## (110) surface of molybdenum carrying 3.6 Br per nm² on the terrace, etch step *MoBr + *Br → MoBr2(g) (the Mo is an adatom, and takes Br from the terrace), 1.12 nm² cell
r²SCAN+rVV10 results
atomic charge of the reacting Br atom at the transition state from Bader analysis: -0.57 e

## (0001) surface of rhenium carrying 3.8 Br per nm² on the terrace, etch step *ReBr2 + *Br → ReBr3(g) (the Re is an adatom, and takes Br from the terrace), 1.05 nm² cell
r²SCAN+rVV10 results
remark: other bonds change too
atomic charge of the reacting Br atom at the transition state from Bader analysis: -0.45 e

## (0001) surface of ruthenium carrying 1.0 Br per nm² on the terrace, etch step *Ru + *Br → RuBr(g) (the Ru is an adatom, and takes Br from the terrace), 1.01 nm² cell
r²SCAN+rVV10 results
remark: a structure isn't fully relaxed
atomic charge of the reacting Br atom at the transition state from Bader analysis: -0.44 e

## (110) surface of tungsten carrying 0.9 Br per nm² on the terrace, etch step *WBr + *Br → WBr2(g) (the W is an adatom, and takes Br from the terrace), 1.13 nm² cell
r²SCAN+rVV10 results
atomic charge of the reacting Br atom at the transition state from Bader analysis: -0.56 e

## Cu(100) with 1.0 Br per nm² on its terrace, etch step *Cu + *Br → CuBr(g) (the Cu is an adatom, and takes Br from the terrace), 1.01 nm² cell
r²SCAN+rVV10 results
atomic charge of the reacting Br atom at the transition state from Bader analysis: -0.50 e